{"formula": "4 layers of GaS stacked AbbA CaaC AbbA BccB (anion sites in capitals)", "case": "stacking order: bottom → top, anions: uppercase", "xc": "optB86b-vdW", "remark": "not checked against measurements", "Δz between the facing atomic planes of layers 1 and 2 (bottom layer = 1) [angstrom]": 3.116, "Δz between the facing atomic planes of layers 2 and 3 (bottom layer = 1) [angstrom]": 3.114, "Δz between the facing atomic planes of layers 3 and 4 (bottom layer = 1) [angstrom]": 3.116}
{"formula": "a 6-layer stack of MoS2 in AbA CaC BcB CaC AbA BcB stacking", "case": "sites lettered from the bottom, anions in capitals", "xc": "LDA", "remark": "not checked against measurements", "Δz between the facing atomic planes of layers 1 and 2 (bottom layer = 1) [angstrom]": 2.889, "Δz between the facing atomic planes of layers 2 and 3 (bottom layer = 1) [angstrom]": 2.896, "Δz between the facing atomic planes of layers 3 and 4 (bottom layer = 1) [angstrom]": 2.897, "Δz between the facing atomic planes of layers 4 and 5 (bottom layer = 1) [angstrom]": 2.894, "Δz between the facing atomic planes of layers 5 and 6 (bottom layer = 1) [angstrom]": 2.889}